First-principles data

KGaC2O6 [R-3]
functional: r2SCAN meta-GGA
density: 3.201 g/cm³
mean distance to the nearest neighbour: 1.495 Å
lattice constant a: 4.748 Å
lattice constant c: 18.24 Å
mean distance from the Ga site to its 6 nearest neighbours: 1.972 Å

SnGe6Si [P3m1]
functional: r²SCAN-L
formation energy: 0.06 eV per atom

tetragonal platinum monosulfide, -1% strain applied along the [100] axis
functional: DFT-LDA
calculated band gap: 0.29 eV
measured: unstrained PtS (P42/mmc): band gap 0.64 eV (thermal gap)

1T-platinum ditelluride, [1-100], [11-20] shear strain component = +0.75%
functional: HSEsol
lowest optical phonon at the zone centre (negative if imaginary): 115.3 cm⁻¹

ZrTaTi2Si4 [Pm]
functional: AM05
formation energy: -0.82 eV per atom

NbIr4 [I4/m]
functional: r2SCAN meta-GGA
remark: without LO-TO splitting
highest zone-center phonon frequency: 193 cm⁻¹

ScZrCu6 [P4/mmm]
functional: DFT (PBEsol)
volume: 14.3 Å³ per atom

delafossite AgInO2 [R-3m], -2% uniaxial strain along [11-20]
functional: r2SCAN meta-GGA
energy relative to the unstrained cell: 2.696 meV/atom
uniaxial stress, positive in tension: -2.961 GPa